Simulation summary

Within r2SCAN+rVV10, one CH4 molecule in hydrogenated amorphous silicon, with 10% H (modelled as H12Si108) (at one cell's bottleneck, in a ring of 10 Si atoms, centred 2.05 Å from the nearest atom of the undisturbed glass, closest contact H to Si 1.78 Å, at the transition state) (remark: a learned potential made the glass; bonds of the glass change; a lower path may be missing) is found to have a molecular Bader charge of -0.24 e, a r_max (longest bond in the molecule) of 1.109 Å, a maximum host-atom displacement of 1.48 Å, a glass strain energy of 1.58 eV and a residual E_strain (gas removed) of 0.23 eV.

An O atom (neighbours Ga at 1.82 Å (which has 4 O), Ga at 1.88 Å (3 O), Ga at 1.90 Å (5 O); 2.89 Å from the defect) at an O vacancy with one H 2.3 Å away (charge 0; as H on metal; the missing O was bonded to 2 Ga and 1 Zn; the metals nearest to the vacant site are Ga at 1.6 Å, Zn at 2.6 Å, Ga at 2.9 Å, Zn at 3.4 Å and Ga at 3.4 Å) in amorphous In-Ga-Zn-O (In:Ga:Zn = 2:3:1) was studied in r²SCAN (remark: a learned potential made the glass; this form is never the stable one in HSE06), where its l = 0 component of the spin population in the atom's PAW augmentation sphere equals 0.007 electrons and its p component of the local spin magnetization in the PAW sphere equals 0.051 electrons.

a free-standing (101) slab of polar orthorhombic (Pca21) HfO2 with 8 cation layers (c as the polar axis, 1 O removed from each side per 36 Å² cell, 2 Cl added for every O removed) was studied in r2SCAN+rVV10 (remark: not checked against measurements; it may have no barrier to the lower form; only metastable; the k-mesh can miss a band edge), where its EA (bulk band edge, positive polar face) equals 2.89 eV and its EA (bulk band edge, negative polar face) equals 4.95 eV.

An O atom (bonded to 1 In, 1 Ga and 2 Zn; 3.36 Å from the defect) at an O vacancy (charge 0; the missing O was bonded to 1 In and 2 Ga; nearest metals Ga at 1.8 Å, In at 1.8 Å, Ga at 2.8 Å, Ga at 3.3 Å and Zn at 3.3 Å) in amorphous In-Ga-Zn oxide (In:Ga:Zn = 1:3:2) was studied in r²SCAN (remark: not checked against measurements; a learned potential made the glass; with the core hole its sign may differ), where its initial-state O 1s core-level shift (CLS) from the mean O binding energy in the defect-free film equals 0.57 eV and its defect-induced initial-state shift in the O 1s binding energy of the same atom equals -0.11 eV.

Within r2SCAN on HSE06 geometries, Li_Al in aluminum nitride (charge 0, spin 1, about Cs symmetry, nucleus: N with 3 Al at 1.89 to 1.91 Å and 1 Li at 2.20 Å, with the most spin, mean of 2 alike) (remark: in a test radical the isotropic part was over 25% off the all-electron value) is found to have an isotropic ¹⁴N hfcc of 19.7 MHz and an axial part b of the ¹⁴N hyperfine interaction (A∥ = a_iso + 2b) of 15.9 MHz.

The Mg_Al-V_Al associate in alpha-aluminum oxide [R-3c] (minimum-energy configuration at every charge state) was studied in HSE06 (remark: the pair may not be bound; not checked against measurements), where its relaxation volume at charge -2, Fermi level at the top of the valence band equals 10.1 Å^3 and its relaxation volume for q = -2, EF at the CBM equals -6.3 Å^3.

Within transition-state theory on r2SCAN+rVV10, the etch step (*N)2(*NH)SiF + FNO(g) → (*N)2SiF2 + *NH(NO) (FNO breaking the Si-N back bond (to *NH)) on (0001) surface of β-Si3N4 terminated by F (6.0 nm⁻²) and NH (6.0 nm⁻²) (periodic slab with a lateral area of 1.50 nm²) (remark: this method missed its lab check on barriers; a lower path may exist) is found to have a log10 of the reaction rate per free site in s⁻¹ from the gas phase at 1 Torr and 25 °C of -14.6, a log10 of the reaction rate per free site in s⁻¹ from the gas phase at 1 Torr and 250 °C of -8.2, a log10 of the reaction rate per free site in s⁻¹ from the gas phase at 1 Torr and 600 °C of -4.7, a log10 k (k in s⁻¹, reaction from the adsorbed state, 25 °C) of -10.1, a log10 k (k in s⁻¹, reaction from the adsorbed state, 250 °C) of -1.4 and a log10 k (k in s⁻¹, reaction from the adsorbed state, 600 °C) of 3.2.

Within r2SCAN+rVV10, the band of the skeletal bend at C bonded to three C and Ru (the 2nd highest in wavenumber of 3 such; 2 modes per cell) at the reacting site after the step Ru(dmbd)(CO)3 → Ru(dmbd)(CO)2* + CO* (dmbd = 2,3-dimethylbutadiene) on bare Mo(110) (1.1 nm² cell) (remark: the product may have lower forms) is found to have a band composition (share of the assigned motion) of 34 %.

Within r²SCAN, an O atom (bonded to 2 Ga and 2 Zn; 3.57 Å from the defect) at an O vacancy (charge 0; the missing O was bonded to 2 Ga and 2 Zn; nearest metals Zn at 2.1 Å, Ga at 2.2 Å, Ga at 2.2 Å, Zn at 2.3 Å and Ga at 3.5 Å) in amorphous Ga-Zn oxide (Ga:Zn = 2:1) (remark: not checked against measurements; a learned potential made the glass; with the core hole its sign may differ) is found to have an initial-state O 1s core-level shift (CLS) from the mean O binding energy in the defect-free film of 0.17 eV and a defect-induced initial-state shift in the O 1s binding energy of the same atom of 0.11 eV.

Co on Rh's site in RhSi [Pnma] was studied in RPBE on r2SCAN geometries (remark: not checked against measurements), where its Co impurity formation energy, referenced to bulk Co and bulk Rh equals 0.83 eV.

Within r2SCAN+rVV10, a free-standing (011) slab of polar orthorhombic (Pca21) Hf0.5Zr0.5O2 with 8 cation layers (P ∥ c, alt. Hf/Zr planes, O swapped for 2 F on both sides, 3× per side per 37 Å²) (remark: not checked against measurements) is found to have a bulk-normalized polar displacement at the slab center (component along the bulk polarization) of 61 %, a magnitude of the in-plane relative cation–anion displacement in the middle of the slab of 0.159 Å and a polar displacement of cations relative to anions at the film center, toward the positive surface of 0.089 Å.

Within r2SCAN-D4//ωB97X-D3(BJ), the gas-phase dissociation Pt(CO)3(SMe2) → Pt(CO)2(SMe2) + CO (remark: not checked against measurements) is found to have a bond dissociation energy D_0 of 0.92 eV.

C on S's site next to C on S's site in 2H-WS2 [P63/mmc] (2H polytype, at the measured lattice, charge 0, D3h symmetry, local vibrational mode: the 5th highest of 5, mostly of atoms other than the defect's C and C, in a phonon gap) was studied in r²SCAN (remark: its lab check passed, but had no case like this), where its harmonic vibrational frequency shift on substituting ¹³C for both ¹²C atoms of the defect equals -0.3 cm⁻¹.

Within ωB97M-V/SMD//B3LYP-D4, the aqueous cleavage of the Sn-N bond of SnF3-NHSn(OH)3 (a cluster model of the oxidised surface of a nitride of Sn) by HCl (3 further explicit waters, etchant at 1 mol/L, its parts already together, a path on which the metal first binds the new group) (remark: this method missed its lab check; includes the metal's uptake of water; the metal may hold too few waters; forms with a further bridge, which can be much lower, were left out) is found to have a G_rel of the reactant complex (RC) at 25 °C, with the infinitely separated reactants set to zero of -159.7 kJ/mol, a Gibbs free energy change at 25 °C from the separated reactants to transition state 1 (Sn-Cl bond-forming step) of -126.6 kJ/mol, an intermediate free energy referenced to the free reactants (bond not yet broken, entering group other than water bonded to the metal, 25 °C) of -214.6 kJ/mol and a relative Gibbs energy of the post-reaction complex (25 °C, separated reactants as zero) of -213.6 kJ/mol.

Fe adatom on free-standing monolayer h-BN was studied in rev-vdW-DF2 (remark: not checked against measurements), where its binding energy of the free neutral atom to the sheet (positive if bound) equals 0.31 eV.

The reaction N2H4(g) + H* → N2H3* + H2(g) (exchange with a surface group; the molecule's H atom bonds to the surface group's H atom, and the rest of the molecule stays on the surface) at a surface In atom on hydrogen-covered InN(0001) (0.75 ML H coverage, 1.30 nm² surface cell) was studied in HSE06-D3(BJ)//r2SCAN+rVV10 (remark: not checked against measurements; other bonds change too), where its activation barrier relative to the adsorbed state equals 0.94 eV, its TS energy vs. separated reactants equals -1.01 eV, its reverse barrier (from the adsorbed state) equals 0.74 eV and its energetic span of the reaction path, desorption included (largest rise from any state to a later one) equals 1.04 eV.

(111) cleavage with Ag replacing Cu atoms at the fracture plane in cubic copper [Fm-3m] (9.04 Ag atoms/nm² (1 per 2 primitive in-plane cells), charge-neutral supercell, cleavage plane between atomic layers 2.06 Å apart, Ag in the crystal prior to cleavage) was studied in r²SCAN, where its net Bader charge of silver equals -0.12 e, its nearest-neighbour Ag-Ag distance equals 2.527 Å and its expansion perpendicular to the sheet equals 0.31 Å.

Within r2SCAN+rVV10, a loss peak (mostly the umbrella of CH3 bonded to Si) in the infrared difference spectrum (after less before, reacting groups only, field normal to the surface, 20 cm-1 line width) of the step O-SiMe3* + AlMe2(OiPr) → O-AlMe(OiPr)* + SiMe4 (earlier: SiMe3(NMe2) binds at O-H and loses NMe2 as HNMe2) on α-cristobalite SiO2(101) with 4.9 single silanols per nm² (1.6 nm² cell) (remark: such values missed their lab check in r2SCAN+rVV10; the product may have lower forms) is found to have a harmonic frequency of 1274 cm⁻¹.

the reaction Ir(MeCp)(chd)* → Ir(chd)* + (MeCp)* on Ir(211) precovered with 1.6 (MeCp) per nm² (1.82 nm² cell, chd: 1,3-cyclohexadiene) was studied in rev-vdW-DF2, where its Ir-C bond length in the transition state (breaking bond) equals 2.46 Å, its imaginary frequency of the transition state (magnitude, rigid slab) equals 83 cm⁻¹, its net Bader charge of the adsorbate at the transition state equals -0.08 e and its ΔE_ZPE‡ for the forward reaction equals 0.01 eV.

Within RPBE//rev-vdW-DF2, N2H4* → NH2NH* + H* on Ru(0001) already carrying 2.9 × 10¹⁴ PF3/cm² (1.02 nm² surface supercell) (remark: not checked against measurements) is found to have a reaction energy relative to isolated adsorbed species, without coadsorbate interactions of -0.46 eV.

An O atom (bonded to 3 Ga; 2.61 Å from the defect) at an O vacancy (charge +2; the missing O was bonded to 2 Ga and 1 Zn; nearest metals Ga at 2.1 Å, Ga at 2.5 Å, Zn at 2.6 Å, Ga at 2.9 Å and Ga at 3.3 Å) in Ga-Zn-O in the amorphous phase (Ga:Zn at. ratio 5:1) was studied in HSE06 on r2SCAN geometries (remark: such values missed their lab check; a learned potential made the glass; includes a lasting rearrangement of the glass), where its NQCC C_Q for ¹⁷O equals -4.76 MHz.

Within rev-vdW-DF2, a parallel bilayer of CdI2-type PbCl2 in AbC BcA stacking (sites lettered from the bottom, anions in capitals) (remark: not checked against measurements) is found to have a calculated band gap of 3.00 eV.

A Ga atom (with a share of the trapped electrons; neighbours O at 1.94, 1.96 and 1.97 Å; nearest metal Zn at 2.61 Å; 1.34 Å from the defect) at an O vacancy (charge 0; the missing O was bonded to 2 Ga and 1 Zn; nearest metals Ga at 1.3 Å, Zn at 1.9 Å, Ga at 2.7 Å, Zn at 2.8 Å and In at 3.4 Å) in amorphous In-Ga-Zn-O (In:Ga:Zn = 2:1:2) was studied in LAK ΔSCF on r2SCAN geometries (remark: not checked against measurements; a learned potential made the glass; includes a lasting rearrangement of the glass), where its ΔEB(Ga 2p) with respect to the pristine-film Ga average equals -0.39 eV.

Ni(dmap)2 adsorbed on Ni/Si-terminated NiSi(111) precovered with 10.4 O per nm² (1.54 nm² cell, dmap: 1-dimethylamino-2-propoxide) was studied in rev-vdW-DF2 (remark: the surface itself rearranges; the layer rearranges into a lower form than its reference; an adsorbed state may be short-lived; the layer has a lower arrangement that the search missed; may include a further rebuilding of the surface), where its net Bader charge of the adsorbate equals -0.64 e, its work function shift upon adsorption equals -2.03 eV and its highest-frequency harmonic mode of the adsorbate equals 3098 cm⁻¹.